DFT results

compound	space group	method	result
Ti3Si2	P4/mbm	r²SCAN	elastic tensor component C11 331 GPa; elastic tensor component C12 63.6 GPa; elastic tensor component C13 98.9 GPa; elastic tensor component C33 209 GPa; elastic tensor component C44 133 GPa; elastic tensor component C66 111 GPa
LaMgCu2Ga2	P-3m1	r²SCAN	elastic tensor component C11 160 GPa; elastic tensor component C12 59.6 GPa; elastic tensor component C13 43.9 GPa; elastic tensor component C33 131 GPa; elastic tensor component C44 42.4 GPa; elastic tensor component C14 10.9 GPa
ordered Ba0.5Sr0.5Mg	Fm-3m	r²SCAN	elastic tensor component C11 26.4 GPa; elastic tensor component C12 14.7 GPa; elastic tensor component C44 18.3 GPa
La2CoNi3Ge4	P-4m2	r²SCAN	elastic tensor component C11 204 GPa; elastic tensor component C12 50.8 GPa; elastic tensor component C13 91.4 GPa; elastic tensor component C33 169 GPa; elastic tensor component C44 76.9 GPa; elastic tensor component C66 44.6 GPa
Mg3PtAg	Cmcm	r²SCAN	elastic tensor component C11 155 GPa; elastic tensor component C12 67.6 GPa; elastic tensor component C13 26.9 GPa; elastic tensor component C22 62.8 GPa; elastic tensor component C23 67.3 GPa; elastic tensor component C33 157 GPa
LaAgSi2	Cmcm	r²SCAN	elastic tensor component C44 65.1 GPa; elastic tensor component C55 54.0 GPa; elastic tensor component C66 74.0 GPa
LaScZn2Al2	P-3m1	r²SCAN	elastic tensor component C11 164 GPa; elastic tensor component C12 35.9 GPa; elastic tensor component C13 40.8 GPa; elastic tensor component C33 115 GPa; elastic tensor component C44 57.3 GPa; elastic tensor component C14 3.5 GPa
MgZrIrPt	I-4m2	r²SCAN	elastic tensor component C11 248 GPa; elastic tensor component C12 130 GPa; elastic tensor component C13 151 GPa; elastic tensor component C33 265 GPa; elastic tensor component C44 94.7 GPa; elastic tensor component C66 102 GPa
SrRh2Ge	Cmcm	r²SCAN	elastic tensor component C11 153 GPa; elastic tensor component C12 79.6 GPa; elastic tensor component C13 69.3 GPa; elastic tensor component C22 178 GPa; elastic tensor component C23 109 GPa; elastic tensor component C33 177 GPa
ordered Ga0.75Al0.25N	Cm	r²SCAN	elastic tensor component C11 367 GPa; elastic tensor component C12 106 GPa; elastic tensor component C13 127 GPa; elastic tensor component C22 374 GPa; elastic tensor component C23 125 GPa; elastic tensor component C33 350 GPa
SrSi2O5	Cmce	r²SCAN	elastic tensor component C11 416 GPa; elastic tensor component C12 103 GPa; elastic tensor component C13 39.0 GPa; elastic tensor component C22 360 GPa; elastic tensor component C23 39.7 GPa; elastic tensor component C33 195 GPa
Sc2ZnAl5	Pbam	r²SCAN	elastic tensor component C11 199 GPa; elastic tensor component C12 33.7 GPa; elastic tensor component C13 44.6 GPa; elastic tensor component C22 199 GPa; elastic tensor component C23 45.6 GPa; elastic tensor component C33 190 GPa
MgGa12Al6	R-3	r²SCAN	elastic tensor component C15 -5.2 GPa
Mn3Fe2W(PO4)6	P1	r2SCAN+U	elastic tensor component C11 144 GPa; elastic tensor component C12 75.8 GPa; elastic tensor component C13 78.1 GPa; elastic tensor component C22 150 GPa; elastic tensor component C23 70.8 GPa; elastic tensor component C33 184 GPa
AgMg(SeO3)2	C2/m	r²SCAN	elastic tensor component C46 11.8 GPa
Ba2SrZn2P4	C2/m	r2SCAN+rVV10	elastic tensor component C11 106 GPa; elastic tensor component C12 35.8 GPa; elastic tensor component C13 26.1 GPa; elastic tensor component C22 98.4 GPa; elastic tensor component C23 40.1 GPa; elastic tensor component C33 96.2 GPa
BaAl2P2	P21/m	r²SCAN	elastic tensor component C44 23.0 GPa; elastic tensor component C55 28.2 GPa; elastic tensor component C66 58.8 GPa; elastic tensor component C15 -1.9 GPa; elastic tensor component C25 -0.2 GPa; elastic tensor component C35 -14.1 GPa
BaLa5S6	C2/m	r2SCAN+rVV10	elastic tensor component C46 28.8 GPa
C2H10F10N2Np2	C2/c	r2SCAN+rVV10	elastic tensor component C11 75.3 GPa; elastic tensor component C12 45.3 GPa; elastic tensor component C13 29.8 GPa; elastic tensor component C22 109 GPa; elastic tensor component C23 48.7 GPa; elastic tensor component C33 156 GPa
La3Pt	Pnma	r²SCAN	elastic tensor component C44 6.7 GPa; elastic tensor component C55 19.4 GPa; elastic tensor component C66 18.7 GPa
Ba3Zn4Sn2	C2/m	r²SCAN	elastic tensor component C46 -3.1 GPa
La2Mg4CuAg	Amm2	r²SCAN	elastic tensor component C11 67.2 GPa; elastic tensor component C12 40.1 GPa; elastic tensor component C13 29.6 GPa; elastic tensor component C22 71.4 GPa; elastic tensor component C23 37.9 GPa; elastic tensor component C33 81.9 GPa
Zr(C2O4)(OH)2	C2/c	r²SCAN	elastic tensor component C11 160 GPa; elastic tensor component C12 42.9 GPa; elastic tensor component C13 99.0 GPa; elastic tensor component C22 59.6 GPa; elastic tensor component C23 26.1 GPa; elastic tensor component C33 141 GPa
Ti4Ni4Si7	I4/mmm	r²SCAN	elastic tensor component C11 343 GPa; elastic tensor component C12 120 GPa; elastic tensor component C13 96.3 GPa; elastic tensor component C33 350 GPa; elastic tensor component C44 102 GPa; elastic tensor component C66 115 GPa
HfIrPd2	P4/mmm	r²SCAN	elastic tensor component C11 334 GPa; elastic tensor component C12 192 GPa; elastic tensor component C13 162 GPa; elastic tensor component C33 333 GPa; elastic tensor component C44 125 GPa; elastic tensor component C66 135 GPa
Tm2Co3Ga9	Cmcm	r²SCAN	elastic tensor component C44 84.0 GPa; elastic tensor component C55 77.9 GPa; elastic tensor component C66 67.8 GPa
C7H6S5	P-1	r2SCAN+rVV10	elastic tensor component C24 -0.2 GPa; elastic tensor component C25 0.4 GPa; elastic tensor component C26 -0.8 GPa; elastic tensor component C34 -6.2 GPa; elastic tensor component C35 -1.5 GPa; elastic tensor component C36 -0.1 GPa
In2AlAsSe3	Cm	r2SCAN+rVV10	elastic tensor component C11 71.5 GPa; elastic tensor component C12 10.4 GPa; elastic tensor component C13 19.0 GPa; elastic tensor component C22 85.8 GPa; elastic tensor component C23 27.9 GPa; elastic tensor component C33 74.0 GPa
Fe2Ti3W(PO4)6	P1	r2SCAN+U	elastic tensor component C45 -7.0 GPa; elastic tensor component C46 0.2 GPa; elastic tensor component C56 -3.1 GPa
CuFeCr2O7	P1	r2SCAN+U	elastic tensor component C24 23.0 GPa; elastic tensor component C25 -6.4 GPa; elastic tensor component C26 15.3 GPa; elastic tensor component C34 16.3 GPa; elastic tensor component C35 -7.5 GPa; elastic tensor component C36 1.0 GPa
CaB4O6F2	P-1	r²SCAN	elastic tensor component C45 -0.7 GPa; elastic tensor component C46 1.3 GPa; elastic tensor component C56 -2.8 GPa
Zr4NiCu	P4/mcc	r²SCAN	elastic tensor component C11 152 GPa; elastic tensor component C12 123 GPa; elastic tensor component C13 91.8 GPa; elastic tensor component C33 143 GPa; elastic tensor component C44 20.0 GPa; elastic tensor component C66 5.3 GPa